Simulation summary

As measured, CoAl (Pm-3m) has a formation enthalpy of -0.572 eV/atom (CsCl type).
Task: estimate the r2SCAN0 result for B2 CoAl (space group No. 221).
Answer: ΔH_f -0.56 eV/atom

Task: estimate the optB86b-vdW result for delafossite AgInO2 (space group No. 166).
Answer: ΔH_f -1.15 eV/atom